{"formula": "Ca2Fe2Si2C", "sg": "C2/m, No. 12", "xc": "DFT (r2SCAN)", "V_zz at the Si nucleus [×10²¹ V/m²]": 4.35, "asymmetry parameter of the electric field gradient at Si": 0.58, "V_zz at the C nucleus [×10²¹ V/m²]": -3.38, "asymmetry parameter of the electric field gradient at C": 0.32}
{"formula": "KYSe2", "sg": "R-3m, No. 166", "xc": "r2SCAN+rVV10", "V_zz at the Se nucleus [×10²¹ V/m²]": -0.166, "asymmetry parameter of the electric field gradient at Se": 0.00}
{"formula": "C9H5N3S", "sg": "P-1, No. 2", "xc": "r2SCAN+rVV10", "V_zz at the S nucleus [×10²¹ V/m²]": 16.3, "asymmetry parameter of the electric field gradient at S": 0.61, "unsigned quadrupole coupling constant (QCC) of S [MHz]": 27.3, "frequency of the uppermost S NQR line [MHz]": 14.5}
{"formula": "CuPtSe4", "sg": "C2/m, No. 12", "xc": "r2SCAN+rVV10", "V_zz at the Cu nucleus [×10²¹ V/m²]": -1.59, "asymmetry parameter of the electric field gradient at Cu": 0.37, "unsigned quadrupole coupling constant (QCC) of Cu [MHz]": 8.46, "frequency of the uppermost Cu NQR line [MHz]": 4.32}